DFT results

Pd5AuP [P4/mmm] by r2SCAN → average Bader volume per Pd atom 15.5 Å³, average Bader volume per Au atom 17.8 Å³, average Bader volume per P atom 12.0 Å³
Nd₂WC₂ [No. 136] by r2SCAN (remark: metallic, and in good metals electrons carry most of the heat) → ratio of bulk modulus to shear modulus 1.85, longitudinal wave speed cL 5.05 km s⁻¹, transverse wave speed cT 2.83 km s⁻¹, Debye sound velocity vD 3.15 km s⁻¹, θ_Debye 361 K, theoretical minimum κL 0.88 W/(m K)
Bi₃O₂S₃ [No. 139] by r²SCAN+rVV10 → electron eff. mass (ab plane) 0.16 mₑ
Sc₂OCl₃ [No. 12] by r²SCAN+rVV10 → Sc–O nearest-neighbor distance 2.05 angstrom, Sc–Cl nearest-neighbor distance 2.59 angstrom
SrPdBN [No. 129] by r2SCAN → average Bader volume per Sr atom 17.1 Å³, average Bader volume per Pd atom 17.6 Å³, average Bader volume per B atom 5.8 Å³, average Bader volume per N atom 18.7 Å³
Ti₄PtN₂ [No. 63] by r2SCAN → electron occupation of the 3d subshell per titanium atom 2.7, occupied Ti 3d band centre relative to EF -2.64 eV, electron occupation of the 5d subshell per platinum atom 8.8, occupied Pt 5d band centre relative to EF -4.36 eV, electron occupation of the 2p subshell per nitrogen atom 4.2, occupied N 2p band centre relative to EF -5.21 eV
Tl7Sb2 [Im-3m] by r²SCAN+rVV10 → electron occupation of the 5p subshell per antimony atom 3.3, occupied Sb 5p band centre relative to EF -2.29 eV
Cr₂Al₃ [No. 213] by r2SCAN → Vzz at the Cr nucleus 2.30 ×10²¹ V/m², chromium electric field gradient (EFG) asymmetry parameter 0.00, magnitude of the Cr quadrupole coupling constant 8.34 MHz, highest NQR transition frequency for Cr 4.17 MHz, Vzz at the Al nucleus 2.30 ×10²¹ V/m², aluminum electric field gradient (EFG) asymmetry parameter 0.36
Y₄CBiSb [No. 63] by r²SCAN+rVV10 → mean atomic volume 25.9 Å3/atom
V4Cr3Ru [Pmmm] by r2SCAN → saturation magnetization 0.14 T, spin polarization at the Fermi level -57 %
Sr₂NiRh₃Ga₄ [No. 115] by r2SCAN → interband contribution to ε2 at 0.5 eV 72, interband contribution to ε2 at 0.75 eV 62, interband contribution to ε2 at 1 eV 45, interband contribution to ε2 at 1.25 eV 33, interband contribution to ε2 at 1.5 eV 24, interband contribution to ε2 at 2 eV 15
LaGa₂ [No. 141] by r2SCAN → electron occupation of the 5d subshell per lanthanum atom 2.0, occupied La 5d band centre relative to EF -1.68 eV, electron occupation of the 4f subshell per lanthanum atom 0.1, occupied La 4f band centre relative to EF -1.34 eV, electron occupation of the 4s subshell per gallium atom 1.0, occupied Ga 4s band centre relative to EF -6.51 eV